Formula, System, Method, Remark, Result
reaction Rh(hfac)(CO)2* → Rh(CO)2* + hfac* on Rh(211) precovered with 5.6 Al per nm², "1.78 nm² cell, hfac: hexafluoroacetylacetonate", optB88-vdW//rev-vdW-DF2, the same calculation in rev-vdW-DF2 missed its lab check on clean surfaces' barriers; it may split as it lands; DFT didn't follow the whole path, Ea from the adsorbed reactant 2.09 eV
CH3C(C)NH(ads) → CH3CNH(ads) + C(ads) on Pt(111), -, rev-vdW-DF2, this method missed its lab check, Ea from the adsorbed reactant 0.97 eV
the reaction Si2Cl6* → SiCl2SiCl3* + Cl* on Si-terminated C54-TiSi2(111) precovered with 3.7 N(CH3)2 per nm², 1.36 nm² cell, rev-vdW-DF2, "this method missed its lab check on clean surfaces' barriers; the barrier may be too low, as DFT didn't follow the whole path", Ea from the adsorbed reactant 0.85 eV; ETS relative to the gas-phase reactant 0.38 eV
reaction CH3OH* → CH3* + OH* on Ru(10-15) precovered with 2.2 tmm per nm², "1.35 nm² cell, tmm: trimethylenemethane", r2SCAN+rVV10//rev-vdW-DF2, the same calculation in rev-vdW-DF2 missed its lab check on clean surfaces' barriers; the layer rearranges into a lower form than its reference; the layer has a lower arrangement that the search missed; counts from the reactant's rearranged layer; the search may have missed a lower arrangement of the layer, Ea from the adsorbed reactant 1.52 eV